At the HSE06+D3(BJ) level, an S vacancy with added 2 F near the interface of amorphous HfO2 on monolayer MoS2 (1.5 Å into the monolayer MoS2 from interface 1) (remark: one site in one model; this method missed its lab check) shows a Fermi-contact term A_iso for Mo-95, atom of highest spin density, q = -3 of 47.3 MHz.